Formula, Symmetry, System, Theory, Energy relative to the unstrained cell [meV/atom], "Uniaxial stress, positive in tension [GPa]"
Ge1 Hf1 N4 Pb2, Cm, +2% uniaxial strain along [100], MACE-MPA-0 (machine-learned potential), 2.019, 1.904